Simulation summary

r²SCAN gives Si2 Ti1 V1 (Cmmm) (under uniaxial strain of +3% in the [001] direction) a density of states N(E) averaged over approximately EF ± 0.2 eV of 0.613 states/eV per atom, a mean magnitude of the group velocity on the Fermi surface of 3.474 10⁵ m/s and an applied uniaxial stress (σ > 0 for tension) of 4.874 GPa.

r²SCAN predicts that Ag1 Fe1 (R-3m) ((10-10) plane strained biaxially by +1.6%) has a density of states N(E) averaged over approximately EF ± 0.2 eV of 0.819 states/eV per atom, a mean magnitude of the group velocity on the Fermi surface of 4.182 10⁵ m/s, a spin polarisation in the vicinity of the Fermi level of -67.19 % and a highest spin moment of any atom of 3.126 μB.

LDA predicts that Nb1 O6 Pb2 W1 (P4/mmm) (pressure: 8 GPa) has a density of states N(E) averaged over approximately EF ± 0.2 eV of 0.326 states/eV per atom.

PBEsol gives Ni1 Pt1 Si2 (Pmc21) (under uniaxial strain of -2.4% in the [010] direction) a density of states N(E) averaged over approximately EF ± 0.2 eV of 0.218 states/eV per atom, a strain-induced change in total energy of 4.523 meV per atom and an applied uniaxial stress (σ > 0 for tension) of -4.628 GPa.

r2SCAN+SOC gives La (I4/mmm) a density of states N(E) averaged over approximately EF ± 0.2 eV of 2.053 states/eV per atom and a mean magnitude of the group velocity on the Fermi surface of 3.744 10⁵ m/s.

PBE predicts that Pb1 Se2 Zn1 (R-3m) (lattice fixed to that of PbZnS2) has a density of states N(E) averaged over approximately EF ± 0.2 eV of 0.081 states/eV per atom.

LDA+U gives Cu3 O4 Pb1 (Cm) a density of states N(E) averaged over approximately EF ± 0.2 eV of 0.295 states/eV per atom.

PBE predicts that Fe1 La2 S6 Ti1 (Fm-3m) (remark: doubtful) has a density of states N(E) averaged over approximately EF ± 0.2 eV of 0.219 states/eV per atom.

PBEsol gives Cu1 Rh3 (Pmmm) (lattice fixed to that of Pt3Cu) a density of states N(E) averaged over approximately EF ± 0.2 eV of 1.472 states/eV per atom and a mean magnitude of the group velocity on the Fermi surface of 2.561 10⁵ m/s.

PBE+D3(BJ) predicts that Ag3 In3 Li2 (Cm) ((001) plane strained biaxially by +3%) (remark: doubtful: the k-mesh, or the interpolation on it, may be too coarse) has a density of states N(E) averaged over approximately EF ± 0.2 eV of 0.303 states/eV per atom.

PBEsol predicts that Ba1 Bi1 Fe1 O6 Sr1 (F-43m) ((001) plane strained biaxially by +3.6%) (remark: not the ground state; doubtful) has a density of states N(E) averaged over approximately EF ± 0.2 eV of 0.081 states/eV per atom, a spin polarisation in the vicinity of the Fermi level of -38.56 % and a strain-induced change in total energy of 27.62 meV per atom.

SCAN predicts that Pb2 S2 Ti3 (R-3m) has a density of states N(E) averaged over approximately EF ± 0.2 eV of 0.762 states/eV per atom.

PW91 gives Pt1 Rh1 (P4/mmm) a density of states N(E) averaged over approximately EF ± 0.2 eV of 1.721 states/eV per atom.

r2SCAN+D3(BJ) predicts that Mo1 Re1 Se4 (Cm) has a density of states N(E) averaged over approximately EF ± 0.2 eV of 0.445 states/eV per atom.

PBE+D3(BJ) gives TaS2 (P63/mmc) (on the lattice of TaSe2) a density of states N(E) averaged over approximately EF ± 0.2 eV of 0.813 states/eV per atom.

PBE predicts that a 2D sheet of Ga1 In1 S1 Te2 (lattice fixed to that of InSbSTe2) has a density of states N(E) averaged over approximately EF ± 0.2 eV of 0.412 states/eV per atom.